Computed values

* gas-phase ion-pair formation e⁻ + PEt3 → PEt2⁻ + C2H5⁺ + e⁻: PBE0-D3(BJ)//ωB97X-D3(BJ) (remark: not checked against measurements) thermochemical threshold at 0 K 10.39 eV
* gas-phase dissociative ionization e⁻ + Co(CO)(NO)(CNMe) → Co(NO)(CNMe)⁺ + CO + 2 e⁻, CNMe: methyl isocyanide: ωB97M-V//ωB97X-D3(BJ) (remark: not checked against measurements; far from the other functionals; spin-contaminated; a ground state's spin is unsure) thermochemical threshold at 0 K 7.30 eV
* the gas-phase dissociative ionization e⁻ + Zr(O)H2 → Zr(O)H⁺ + H + 2 e⁻: CCSD(T)//ωB97X-D3(BJ) (remark: not checked against measurements; some of this molecule's thresholds have a large triples correction) thermochemical threshold at 0 K 9.95 eV
* gas-phase dissociative electron attachment e⁻ + Sn(OtBu) → Sn + OtBu⁻: PBE0-D3(BJ)//ωB97X-D3(BJ) (remark: not checked against measurements; an atom's spin-orbit lowering may be too small) thermochemical threshold at 0 K 1.46 eV
* dissociative electron attachment to gas-phase AlClBr yielding Cl⁻ and AlBr: r2SCAN-D4//ωB97X-D3(BJ) (remark: not checked against measurements) thermochemical threshold at 0 K -0.22 eV
* gas-phase dissociative ionization e⁻ + TeCl(NHMe) → Te(NHMe) + Cl⁺ + 2 e⁻: ωB97M-V//ωB97X-D3(BJ) (remark: not checked against measurements) thermochemical threshold at 0 K 15.75 eV
* the gas-phase dissociative electron attachment e⁻ + InH3(SMe2) → InH2(SMe2) + H⁻: r2SCAN-D4//ωB97X-D3(BJ) (remark: not checked against measurements) thermochemical threshold at 0 K 2.33 eV
* the gas-phase dissociative ionization e⁻ + PH2(iPr) → PH2⁺ + iPr + 2 e⁻: B2GP-PLYP-D3(BJ)//ωB97X-D3(BJ) (remark: not checked against measurements) thermochemical threshold at 0 K 12.54 eV
* reaction Co(O)H2(g) + e⁻ → Co(O)H⁺(g, rearranged) + H⁻(g) + e⁻: B2GP-PLYP-D3(BJ)//ωB97X-D3(BJ) (remark: not checked against measurements; spin-contaminated; a species has a lower, rearranged form; the neutral has a lower form) thermochemical threshold at 0 K 6.50 eV
* the gas-phase dissociative electron attachment e⁻ + MgFCl → MgF⁻ + Cl: CCSD(T)//ωB97X-D3(BJ) (remark: not checked against measurements) thermochemical threshold at 0 K 3.36 eV
* gas-phase dissociative electron attachment e⁻ + Rh(OMe)2 → Rh(OMe) + OCH3⁻: r2SCAN-D4//ωB97X-D3(BJ) (remark: not checked against measurements) thermochemical threshold at 0 K 1.86 eV
* dissociative electron attachment to gas-phase MnF2 yielding F⁻ and MnF: B2GP-PLYP-D3(BJ)//ωB97X-D3(BJ) (remark: not checked against measurements) thermochemical threshold at 0 K 2.18 eV
* dissociative electron attachment to gas-phase TeOF yielding O⁻ and TeF: B2GP-PLYP-D3(BJ)//ωB97X-D3(BJ) (remark: not checked against measurements) thermochemical threshold at 0 K 2.48 eV
* gas-phase ion-pair formation e⁻ + SiF3(OiPr) → SiF2(OiPr)⁺ + F⁻ + e⁻: ωB97M-V//ωB97X-D3(BJ) (remark: not checked against measurements) thermochemical threshold at 0 K 11.18 eV
* gas-phase negative ion formation via e⁻ + SiHFClI → SiFClI⁻ + H: CCSD(T)//ωB97X-D3(BJ) (remark: not checked against measurements) thermochemical threshold at 0 K 0.91 eV
* the gas-phase dissociative ionization e⁻ + WHF2 → WHF + F⁺ + 2 e⁻: r2SCAN-D4//ωB97X-D3(BJ) (remark: not checked against measurements; a ground state's spin is unsure) thermochemical threshold at 0 K 23.43 eV
* gas-phase ion-pair dissociation e⁻ + NbOCl → NbO⁺ + Cl⁻ + e⁻: r2SCAN-D4//ωB97X-D3(BJ) (remark: not checked against measurements) thermochemical threshold at 0 K 8.42 eV
* gas-phase dissociative ionization e⁻ + AlMe2(O2CH) → AlMe(O2CH)⁺ + CH3 + 2 e⁻: CCSD(T)//ωB97X-D3(BJ) (remark: not checked against measurements) thermochemical threshold at 0 K 10.02 eV
* the gas-phase dissociative ionization e⁻ + Te(SiMe3)F → TeF⁺ + SiMe3 + 2 e⁻: CCSD(T)//ωB97X-D3(BJ) (remark: not checked against measurements) thermochemical threshold at 0 K 11.93 eV
* gas-phase negative ion formation via e⁻ + IrOF3 → IrOF2⁻ + F: PBE0-D3(BJ)//ωB97X-D3(BJ) (remark: not checked against measurements) thermochemical threshold at 0 K -0.03 eV
* the gas-phase dissociative ionization e⁻ + BCl2(NH3) → BCl(NH3)⁺ + Cl + 2 e⁻: ωB97M-V//ωB97X-D3(BJ) (remark: not checked against measurements) thermochemical threshold at 0 K 10.87 eV
* the gas-phase dissociative electron attachment e⁻ + TaCl5(NMe3) → TaCl4(NMe3) + Cl⁻: B2GP-PLYP-D3(BJ)//ωB97X-D3(BJ) (remark: not checked against measurements) thermochemical threshold at 0 K 0.10 eV
* gas-phase electron-impact dissociative ionization e + GeHF2 → GeHF⁺ + F + 2e: ωB97M-V//ωB97X-D3(BJ) (remark: not checked against measurements) thermochemical threshold at 0 K 13.50 eV
* gas-phase dissociative electron attachment e⁻ + SiMe2(iBu) → SiMe2 + iBu⁻: r2SCAN-D4//ωB97X-D3(BJ) (remark: not checked against measurements) thermochemical threshold at 0 K 2.75 eV
* gas-phase dissociative electron attachment e⁻ + Cu(acac)(NCMe) → Cu(NCMe) + acac⁻, NCMe: acetonitrile, acac: acetylacetonato: r2SCAN-D4//ωB97X-D3(BJ) (remark: not checked against measurements) thermochemical threshold at 0 K 1.57 eV
* gas-phase dissociative electron attachment e⁻ + Ru(MeCp)(dmpd) → Ru(dmpd)⁻ + MeCp, dmpd: 2,4-dimethylpentadienyl: ωB97M-V//ωB97X-D3(BJ) (remark: not checked against measurements) thermochemical threshold at 0 K 4.86 eV
* gas-phase dissociative ionization e⁻ + Si(tBu)F2 → Si(tBu)F + F⁺ + 2 e⁻: ωB97M-V//ωB97X-D3(BJ) (remark: not checked against measurements) thermochemical threshold at 0 K 22.52 eV
* electron-impact fragmentation of GaCl2(OH2) gas into the anion GaCl2⁻ and the cation H2O⁺: r2SCAN-D4//ωB97X-D3(BJ) (remark: not checked against measurements) thermochemical threshold at 0 K 10.05 eV
* gas-phase electron-impact dissociative ionization e + SiH(NH2)2 → SiH(NH2)⁺ + NH2 + 2e: r2SCAN-D4//ωB97X-D3(BJ) (remark: not checked against measurements) thermochemical threshold at 0 K 11.13 eV
* gas-phase dissociative electron attachment e⁻ + GaH2(SiMe3) → GaH(SiMe3)⁻ + H: PBE0-D3(BJ)//ωB97X-D3(BJ) (remark: not checked against measurements) thermochemical threshold at 0 K 1.99 eV
* gas-phase reaction e + Y(NH2)2 → NH2⁺ + Y(NH2) + 2e: CCSD(T)//ωB97X-D3(BJ) (remark: not checked against measurements) thermochemical threshold at 0 K 14.68 eV
* gas-phase ion-pair dissociation e⁻ + SiF2Cl → SiF2⁺ + Cl⁻ + e⁻: CCSD(T)//ωB97X-D3(BJ) (remark: not checked against measurements) thermochemical threshold at 0 K 9.82 eV